Compound & Symmetry & System & Method & Remark & Result \\
\hline
platinum(II,IV) oxide (Pt3O4) & Pm-3n & r2SCAN-optimized geometry & r²SCAN + SOC & - & product ρλ of resistivity and mean free path (constant mean free path) 17.9 ×10⁻¹⁶ Ω m² \\
a-Si3N4 surface at coverages of 4.3 nm⁻² for NH2 and 4.3 nm⁻² for NH & - & Hf atom (bonded to 4 Br, and to 2 N of the surface) of intact adsorbed HfBr4, areal coverage of 0.86 per square nanometer & r²SCAN+rVV10 & one small patch, and a learned potential made the glass; the surface is metastable, as it has a lower form; at best metastable, as a reacted form is lower & shortest bond length Hf-Br 2.50 Å; longest bond length Hf-Br 2.62 Å; shortest bond length Hf-N (to the surface) 2.32 Å; longest bond length Hf-N (to the surface) 2.35 Å; height above the adsorbate-free surface's top heavy atom 0.8 Å \\
Ge in place of one Rh atom 0.8 Å below the Si-terminated MnP-type RhSi(011) surface & - & axes b < a < c, Ge relaxes off the site & rev-vdW-DF2 & metastable, as the impurity lies lower away from the site & height of Ge above the clean surface's top atoms 0.68 Å; displacement of Ge from the lattice site 1.52 Å; distance from Ge to the nearest Si 2.62 Å; distance from Ge to the nearest Rh 2.63 Å; Bader charge of Ge 0.22 e; largest displacement of a host atom 0.29 Å \\
O-precovered Ru(0001) (0.25 ML, hcp sites, 2×2) & - & C atom (bonded to 3 H and N; one of 2 alike) of intact adsorbed 1,3-dimethylimidazol-2-ylidene, areal coverage of 0.99 per square nanometer & PBEsol ΔSCF on r²SCAN+rVV10 geometries & not checked against measurements; a bond of the surface opens & core-level C 1s binding-energy shift (relative to C bonded to 3 H and N in gaseous IMe, after adding the adsorbate-free surface's work function) -0.33 eV \\
gas-phase reaction CH3CHCCCH2 → CH3CCCCH + H2 & - & - & ωB97M(2)//PBE0-D3(BJ) & not checked against measurements & reaction enthalpy at 298 K 121.4 kJ/mol \\
α-quartz SiO2(0001) with 9.7 geminal silanols per nm² & - & etch step (*O)2Si(OH)2 + HF(g) + NH3(g) → (*O)SiF(OH)2 + *OH + NH3(g) (HF breaking the Si-O back bond, with NH3 as the proton's relay), 1.44 nm² cell & HSE06-D3(BJ)//r²SCAN+rVV10 & not checked against measurements; a better way to the gas may need less & desorption energy of the gaseous product 0.55 eV \\
substitutional Zn at a site 5.2 Å below the Mo(111) surface & - & - & r²SCAN+rVV10 on rescaled rev-vdW-DF2 geometries & the same calculation in rev-vdW-DF2 missed its lab check on pure metals & substitution energy (Zn taken from solid Zn, Mo returned to solid Mo) 0.96 eV \\
t-Hf0.5Zr0.5O2 (110) slab in vacuum (P42/nmc, 6 cation layers) & - & indexed on a 3.6 × 3.6 × 5.2 Å cell, Hf and Zr in alternate planes, at +1.5% biaxial strain, bare, held to its symmetry & one-shot HSE06 on r²SCAN+rVV10 orbitals and geometries & not checked against measurements & energy of the equally strained crystal that it was cut from relative to the bulk monoclinic (P21/c) phase without strain 145.6 meV per cation \\